Simulation summary

| compound | symmetry | theory | average volume per atom [A^3/atom] |
|---|---|---|---|
| ScRhGaAl4 | #123 | OFR2 | 17 |